amorphous InGaO_x (In/Ga = 1/5), nearest metal to an H on metal at an O vacancy holding two H (charge +2) by DFT-r2SCAN (remark: such values missed their lab check; a learned potential made the glass; some sites include a lasting rearrangement of the glass) => size of the quadrupole coupling C_Q of ⁷¹Ga (mean over 9 sites where that is Ga) 20.7 MHz, size of the quadrupole coupling C_Q of ⁷¹Ga (lowest of 9 sites where that is Ga) 6.7 MHz, size of the quadrupole coupling C_Q of ⁷¹Ga (highest of 9 sites where that is Ga) 39.5 MHz, scatter (1σ) of the size of the quadrupole coupling C_Q of ⁷¹Ga (over 9 sites where that is Ga) 9.8 MHz, size of the quadrupole coupling C_Q of ⁷¹Ga (mean over the 4 sites where it's bonded to 3 O and 1 H) 14.7 MHz, size of the quadrupole coupling C_Q of ⁷¹Ga (mean over the 5 sites where it's bonded to 4 O and 1 H) 25.6 MHz